First-principles data

## short-circuited Pt(111)/Hf0.5Zr0.5O2(111)/Pt(111) capacitor with the film in the ferroelectric Pca2_1 phase, 6 cation planes thick, ordered alloy, fcc Pt strained to fit the film, abrupt single-domain model, polarization counted from cubic fluorite, with Nb in place of all the outermost cations and 1/2 O added for each outermost cation at its top interface, polarized away from the top interface
LDA on r²SCAN+rVV10 geometries results
remark: not checked against measurements; an electrode reconstructed; an electrode reconstructed in the reference capacitor
shift of the top interface's electron barrier from the stoichiometric interface's: -0.36 eV